At the r²SCAN level, Sb2AlNAs2 in P-3m1, No. 164 shows a D_calc of 6.330 g cm⁻³, a mean distance to the closest neighbouring atom of 2.583 Å, an a-axis length of 3.799 Å, a unit-cell edge length c of 9.115 Å and an average of the 3 shortest interatomic distances from the Sb site of 2.542 Å.